* scandium zirconium nitride Sc<sub>3</sub>Zr<sub>5</sub>N<sub>8</sub> in R-3m: isotropic Eliashberg theory in r2SCAN superconducting transition temperature from isotropic Eliashberg theory 6.3 K